Computed values

hexagonal CoMoAs2 (No. 194), (10-10) surface, 8.9 Å thick film | DFT-HSE06 | calculated band gap Eg: 0.00 eV
tetragonal IrRh2Ni2Al5 (No. 123), (110) surface, 8.3 Å thick film | SG4 | N(E) within ~0.2 eV of EF: 0.455 states/eV per atom
rhombohedral YBiO3 (No. 148) | DFT-PBEsol | ΔEf: -2.42 eV atom⁻¹
rhombohedral In2TeSe (No. 166) | DFT-PBEsol | mean atomic volume: 26.8 Å3/atom
orthorhombic Mn2GeO4 (No. 55), (010) surface, 9.3 Å thick film | DFT-r2SCAN (remark: not the ground state) | conduction band minimum below the vacuum level: 3.66 eV
orthorhombic CaNiAl (No. 57), (010) surface, 3.7 Å thick film | DFT-PBEsol | N(E) within ~0.2 eV of EF: 0.678 states/eV per atom
monoclinic Sn5S6 (No. 12), (010) surface, 11.2 Å thick film | optB86b-vdW (remark: doubtful: it includes the strain energy of another functional's geometry) | specific surface energy: 0.55 J/m2
PtPdSi2 (Pmc21), Ge substituting for Si (next to 2 Pd, 4 Pt and 2 Si), 6.25% Ge | DFT-r2SCAN | N(E) within ~0.4 eV of EF: 0.249 states/eV per atom
cubic MnRuNiAl (No. 216) | SOGGA | net spin moment: 0.99 μB per atom
La3AuZn2, (110) film, about 8 Å thick, with Hg for the outermost Au | HSE12s+SOC | WF: 3.31 eV
W7Mo5 (Cmmm), neutral W-on-Mo antisite (site 3 of 3), 24-atom cell | PBEsol+DMFT | largest local d moment surviving at long times in the paramagnet: 0.076 μ_B | maximum instantaneous local moment of a d shell: 1.730 μ_B
tetragonal TiCo3Al2 (No. 123), (110) surface, 8.2 Å thick film | DFT (LDA) | N(E) within ~0.2 eV of EF: 0.595 states/eV per atom | largest on-site spin moment: 0.002 μ_B
Cd3Hg3Se2Te4 (P1), As substituting for Te (4-fold site), 1 in 8 | DFT-PBEsol | ΔE_sub: 1.03 eV
tetragonal Y2ScGe2 (No. 127), (100) surface, 3.6 Å thick film | DFT-HSE06 | N(E) within ~0.2 eV of EF: 1.057 states/eV per atom
monoclinic Y6As3TeS2 (No. 12) | DFT-HSE06 | N(E) within ~0.4 eV of EF: 0.286 states/eV per atom
orthorhombic BaAg2AlSe4 (No. 23), (001) surface, 12.0 Å thick film | PET-MAD-S 1.6 (machine-learned potential) (remark: doubtful) | specific surface energy: 0.38 J/m2
CaTa2O6 (C2/m), neutral Ta-on-Ca antisite, 36-atom cell, from the pure elements | DFT-PBEsol | defect formation energy: 5.50 eV
trigonal In2AlGa5As6Sb2 (No. 156), middle impurity pair | DFT-r2SCAN | lattice parameter a: 8.323 Å | c-axis length: 13.74 Å | minimum Al–Al separation: 6.058 Å
MnI2O6 (P21), N substituting for O (site 6 of 6), 4.17% N | DFT-r2SCAN (remark: not the ground state) | total spin magnetic moment of the cell: 19 μ_B | largest on-site spin moment: 4.487 μ_B
SrGe2As2 (R-3m) | r2SCAN+rVV10 | lattice parameter a: 4.004 Å | c-axis length: 25.58 Å | crystal density: 5.367 g cm⁻³ | mean NN distance: 2.708 Å | mean layer spacing: 8.528 Å
Sc4Co2Au (R-3m), (0001) surface, 14.2 Å film | DFT (LDA) (remark: doubtful: it includes the strain energy of another functional's geometry) | specific surface energy: 1.40 J/m2
orthorhombic Ga5Al2As7 (No. 44), neutral As on the Ga site (site 3 of 3), periodic cell with 28 atoms | DFT-PBEsol | calculated largest gap near EF: 0.223 eV | calculated energy separation between the highest filled and lowest empty states: 0.223 eV
Hf3Si2 (P4/mbm), Pd substituting for Si, 12.5% Pd | DFT-HSE06 | N(E) within ~0.4 eV of EF: 0.574 states/eV per atom
famatinite-type Cu3SbSe4 | DFT-r2SCAN | N(E) within ~0.4 eV of EF: 0.329 states/eV per atom
hexagonal Zn3S2Te (No. 186) | DFT-r2SCAN | effective mass of electrons: 0.17 m₀
Co5Al2Ga4 (Imm2) | MACE-MPA-0 (machine-learned potential) | ΔEf: -0.38 eV atom⁻¹
orthorhombic CsRbNp2Cu2S6 (No. 38) | DFT-r2SCAN | net spin moment: 0.50 μB per atom
monoclinic CrPO5 (No. 9), W-on-Cr substitution, 1 out of 4 | WC | calculated energy separation between the highest filled and lowest empty states: 0.171 eV
trigonal CdZn2Se3 (No. 157) | HSE12s+SOC | calculated band gap Eg: 1.95 eV
CaSnO3 (R-3), Cu substituting for Ca, 1 in 8 | rev-vdW-DF2+U | total spin magnetic moment of the cell: 0.998 μ_B | largest on-site spin moment: 0.515 μ_B
BaSr2FeO5, (010) film, about 12 Å thick (on the ordered crystal's own axes) | DFT-HSE06 (remark: doubtful) | WF: 4.48 eV
rhombohedral Y2Co3Al (No. 166) | PET-OMat-S (machine-learned potential) | mean atomic volume: 16.0 Å3/atom